Rb3Bi (P63/mmc, hexagonal), (0001) face, 11.6 Å thick; GGA-PBE; VBM depth below vacuum 2.18 eV